Within DFT-PBE, Pb2ZrSnO6 in Pmm2 (-0.75% uniaxial strain along [100]) is found to have an energy relative to the unstrained structure of 0.537 meV per atom and a uniaxial tensile stress (negative in compression) of -1.417 GPa.
Within DFT (r2SCAN), In1 O4 Tl1 V1 in P-3m1, trigonal is found to have a maximum atom-resolved spin moment of 0.000 μB.